Computed values

We ran r2SCAN+U on FeSe<sub>4</sub>O<sub>10</sub> (space group #30) and found that its ΔE to next VB (same spin) is 0.00 eV. When CoAgS<sub>2</sub> (space group #160) is calculated with r2SCAN, the energy spacing of the two uppermost valence bands is 0.00 eV. We ran r2SCAN on CdAu<sub>3</sub> (space group #221) and found that its Fermi-level density of states is 0.29 per eV per atom. We ran r2SCAN on Ca6In2NF (space group Fm-3m) and found that its average Bader volume per Ca atom is 15.5 Å3, its average Bader volume per In atom is 56.8 Å3, its average Bader volume per N atom is 19.0 Å3 and its average Bader volume per F atom is 15.5 Å3. We ran r2SCAN+rVV10 on TiMnSe<sub>4</sub> (space group #12) and found that its single-crystal elastic constant C46 is -13.1 GPa. When C39H32CuIOP2 (space group P1) is calculated with r2SCAN+rVV10, the P 3p orbital occupancy per atom is 2.8, the P 3p-band center vs. VBM (occupied states) is -4.65 eV, the O 2p orbital occupancy per atom is 3.9, the O 2p-band center vs. VBM (occupied states) is -5.99 eV, the I 5p orbital occupancy per atom is 5.6 and the I 5p-band center vs. VBM (occupied states) is -1.33 eV. We ran r2SCAN on Rh<sub>5</sub>NiHf<sub>6</sub> (space group #71) and found that its C<sub>abs</sub>/V of a small sphere in water (400–700 nm) is 20 μm²/μm³ and its C<sub>abs</sub>/V of a small sphere in water (700–1350 nm) is 6.2 μm²/μm³. We ran r2SCAN shifted to the HSE06 gap on SrHfSi2O7 (space group C2) and found that its direct optical absorption onset E<sub>onset</sub> at 1 μm⁻¹ is 7.19 eV, its calculated blueshift of the absorption onset from the bandgap is 0.33 eV, its direct optical absorption onset E<sub>onset</sub> at 10 μm⁻¹ is 7.42 eV, its direct contribution to the absorption coefficient at 589 nm is 0.00 per μm and its ideal solar conversion efficiency of a 0.5 micron thick PV cell without phonon-assisted absorption is 0.0 %.